Formula; Case; Theory; Remark; Result
freestanding (010)-oriented Hf₀.₅Zr₀.₅O₂ thin film 2 cation layers thick, cut from the ferroelectric orthorhombic Pca2_1 phase; polar axis along c, alternating Hf and Zr planes, clean surfaces; one-shot HSE06 on r²SCAN+rVV10 orbitals and geometries; "this method missed its lab check; it may have no barrier to the lower form; only metastable; the k-mesh can miss a band edge"; average bulk-referenced IP of the two surfaces 8.02 eV
freestanding (100)-oriented ZrO₂ thin film 6 cation layers thick, cut from the ferroelectric orthorhombic Pca2_1 phase; polar axis c, 1×2 cell, bare, 1 Sn for Zr per 51 Å² cell, dopants in the middle layers; r²SCAN+rVV10; "not checked against measurements; the doped film is only metastable; the k-mesh can miss a band edge"; "ionization energy (IE) on the side with the higher vacuum energy 7.59 eV; E_vac − E_VBM at the surface with the lower E_vac 7.38 eV; electron affinity referenced to the higher of the slab's two vacuum levels 3.78 eV; lower-vacuum-level-side electron affinity 3.57 eV; calculated energy gap (counting any surface states) 3.81 eV"
6-cation-layer rutile (P42/mnm) SnO₂(110) slab in vacuum; 2 Ga_Sn and 1 V_O in a bare 2×1 cell of 43 Å², dopants in the first subsurface cation layer; r²SCAN+rVV10; "not checked against measurements; the k-mesh can miss a band edge"; "ionization energy of the surface near the dopants 7.77 eV; E_vac − E_VBM at the far surface 7.77 eV; electron affinity (E_vac − EC), near-dopant face 6.48 eV; electron affinity Eea of the film face away from the dopants 6.48 eV; calculated energy gap (counting any surface states) 1.29 eV"
a free-standing (110) film of 6 cation layers cut from rutile (P42/mnm) TiO2; 2×1 cell, bare, doped with 1 La for Ti and 1 F for O per 38 Å² cell, dopants in the middle layers; r²SCAN+rVV10; "not checked against measurements; the k-mesh can miss a band edge"; "ionization energy (IE) on the side with the higher vacuum energy 7.75 eV; E_vac − E_VBM at the surface with the lower E_vac 6.21 eV; electron affinity referenced to the higher of the slab's two vacuum levels 6.51 eV; lower-vacuum-level-side electron affinity 4.96 eV; calculated energy gap (counting any surface states) 1.25 eV"
freestanding Hf₀.₅Zr₀.₅O₂ membrane with (001) faces and 6 cation layers, derived from the monoclinic P21/c polymorph; 2×1 lateral cell, Hf and Zr alternating plane by plane, bare surfaces, 2 Sc on Hf sites and 1 O vacancy per 53 Å² cell, dopants in the second cation layer in from the face with the lower vacuum level before doping; r²SCAN+rVV10; "not checked against measurements; the k-mesh can miss a band edge"; "IP at the higher-vacuum-level face (pre-doping) 8.13 eV; ionization potential, face with the lower vacuum level before doping 8.08 eV; electron affinity of the surface that had the higher vacuum level before doping 4.36 eV; χ at the face whose vacuum level was lower before doping 4.31 eV; calculated energy gap (counting any surface states) 3.77 eV"
vacuum-separated ZrO₂ (001) slab containing 6 cation planes and constructed from the antipolar orthorhombic structure (space group Pbca); orientation given for a 10.1 × 5.3 × 5.1 Å bulk cell, each surface with 2 NH in place of 2 O per 53 Å²; r²SCAN+rVV10; "not checked against measurements; sensitive to the arrangement of H; the k-mesh can miss a band edge"; "ionization energy averaged over both surfaces 6.50 eV; E_vac − E_CBM averaged over both faces 2.81 eV; calculated energy gap (counting any surface states) 3.69 eV"
freestanding ZrO₂ membrane with (1̄11) faces and 6 cation layers, derived from the monoclinic P21/c polymorph; Zr-site Be doping at mid-thickness, 1 Be and 1 vacant O site per 44 Å² of film, uncapped; one-shot HSE06 on r²SCAN+rVV10 orbitals and geometries; "not checked against measurements; the k-mesh can miss a band edge"; "ionization energy (IE) on the side with the higher vacuum energy 7.55 eV; E_vac − E_VBM at the surface with the lower E_vac 7.23 eV; electron affinity referenced to the higher of the slab's two vacuum levels 2.92 eV; lower-vacuum-level-side electron affinity 2.61 eV; calculated energy gap (counting any surface states) 4.62 eV"
a free-standing (100) film of 6 cation layers cut from polar orthorhombic (Pca21) HfO2; polar axis c, 1×2 cell, bare, doped with 1 Mg for Hf and 1 O vacancy per 51 Å² cell, dopants in the second cation layer; one-shot HSE06 on r²SCAN+rVV10 orbitals and geometries; "not checked against measurements; the k-mesh can miss a band edge"; "ionization energy of the surface near the dopants 8.67 eV; E_vac − E_VBM at the far surface 8.45 eV; electron affinity (E_vac − EC), near-dopant face 3.10 eV; electron affinity Eea of the film face away from the dopants 2.88 eV; calculated energy gap (counting any surface states) 5.57 eV"
unsupported (101) nanosheet comprising 6 cationic layers of t-Hf₀.₅Zr₀.₅O₂ (P42/nmc); 3.6 × 3.6 × 5.2 Å indexing cell, Hf and Zr planes alternating, bare, 2 Hf replaced by Ga with 1 O vacancy per 45 Å², dopants in the central layers; one-shot HSE06 on r²SCAN+rVV10 orbitals and geometries; "not checked against measurements; the doped film is only metastable; the k-mesh can miss a band edge"; "ionization energy (IE) on the side with the higher vacuum energy 7.88 eV; E_vac − E_VBM at the surface with the lower E_vac 7.78 eV; electron affinity referenced to the higher of the slab's two vacuum levels 2.88 eV; lower-vacuum-level-side electron affinity 2.79 eV; calculated energy gap (counting any surface states) 4.99 eV"
freestanding 6-cation-layer (100) slab cleaved from bulk C2/m β-Ga₂O₃; hkl for a, b, c = 12.2, 3.0, 5.8 Å, (2×1) lateral supercell, no adsorbates, 2 Mg_Ga and 1 V_O in each 35 Å² surface cell, dopants mid-film; one-shot HSE06 on r²SCAN+rVV10 orbitals and geometries; "not checked against measurements; the k-mesh can miss a band edge"; "ionization energy (IE) on the side with the higher vacuum energy 8.15 eV; E_vac − E_VBM at the surface with the lower E_vac 8.00 eV; electron affinity referenced to the higher of the slab's two vacuum levels 4.24 eV; lower-vacuum-level-side electron affinity 4.09 eV; calculated energy gap (counting any surface states) 3.92 eV"
unsupported (101) nanosheet comprising 6 cationic layers of t-Hf₀.₅Zr₀.₅O₂ (P42/nmc); indexed on a 3.6 × 3.6 × 5.2 Å cell, Hf and Zr in alternate planes, bare, 2 Nd for Hf and 1 O vacancy per 45 Å² cell, dopants in the second cation layer; r²SCAN+rVV10; "not checked against measurements; the doped film is only metastable; the k-mesh can miss a band edge; 4f levels left out"; "ionization energy of the surface near the dopants 5.85 eV; E_vac − E_VBM at the far surface 7.15 eV; electron affinity (E_vac − EC), near-dopant face 2.07 eV; electron affinity Eea of the film face away from the dopants 3.38 eV; calculated energy gap (counting any surface states) 3.77 eV"
freestanding (100)-oriented ZrO₂ thin film 6 cation layers thick, cut from the ferroelectric orthorhombic Pca2_1 phase; polar axis [001], bare (1×2) slab, 1 Ca on Zr sites and 1 oxygen vacancy per 51 Å², dopants in the 2nd cation layer; one-shot HSE06 on r²SCAN+rVV10 orbitals and geometries; "not checked against measurements; the k-mesh can miss a band edge"; "ionization energy of the surface near the dopants 8.88 eV; E_vac − E_VBM at the far surface 8.35 eV; electron affinity (E_vac − EC), near-dopant face 3.70 eV; electron affinity Eea of the film face away from the dopants 3.17 eV; calculated energy gap (counting any surface states) 5.18 eV"
freestanding (001)-oriented HfO₂ thin film 6 cation layers thick, cut from the ferroelectric orthorhombic Pca2_1 phase; c as the polar axis, (1×2) cell, adsorbates: 2 OH⁻ (positive face) and 2 H⁺ (negative face), defects per 52 Å² cell: 2 Lu_Hf and 1 V_O, dopant site: outermost cation layer at the negative polar face; r²SCAN+rVV10; "not checked against measurements; sensitive to the arrangement of H; the k-mesh can miss a band edge; 4f levels left out"; "ionization potential of the negatively polarized surface 6.57 eV; depth of the conduction band minimum below the vacuum level of the positive polar face 2.37 eV; P− surface electron affinity 2.23 eV; calculated energy gap (counting any surface states) 4.34 eV"
free-standing (100) film of 6 cation layers cut from body-centred tetragonal (P42/mnm) AlN; Miller indices referred to a 5.3 × 5.3 × 3.1 Å cell, 2×1 surface cell, 3 H₂O adsorbed per 33 Å² cell on each surface; r²SCAN+rVV10; "the same calculation in HSE06 missed its lab check; sensitive to the arrangement of H; the k-mesh can miss a band edge"; average bulk-referenced IP of the two surfaces 5.49 eV
unsupported (101) nanosheet comprising 6 cationic layers of t-ZrO₂ (P42/nmc); indexed on a 3.6 × 3.6 × 5.2 Å cell, with 2 H2O taken up on each face, doped with 2 Gd for Zr and 1 O vacancy per 45 Å² cell, dopants in the second cation layer; r²SCAN+rVV10; "not checked against measurements; includes a lasting rearrangement of the host; sensitive to the arrangement of H; the k-mesh can miss a band edge; 4f levels left out"; "ionization energy of the surface near the dopants 6.13 eV; E_vac − E_VBM at the far surface 6.89 eV; electron affinity (E_vac − EC), near-dopant face 1.89 eV; electron affinity Eea of the film face away from the dopants 2.65 eV; calculated energy gap (counting any surface states) 4.24 eV"
freestanding ZrO₂ membrane with (111) faces and 6 cation layers, derived from the monoclinic P21/c polymorph; bare, doped with 1 La for Zr and 1 interstitial H per 49 Å² cell, dopants in the middle layers; r²SCAN+rVV10; "not checked against measurements; the k-mesh can miss a band edge"; "ionization energy (IE) on the side with the higher vacuum energy 7.10 eV; E_vac − E_VBM at the surface with the lower E_vac 7.06 eV; electron affinity referenced to the higher of the slab's two vacuum levels 2.95 eV; lower-vacuum-level-side electron affinity 2.90 eV; calculated energy gap (counting any surface states) 4.15 eV"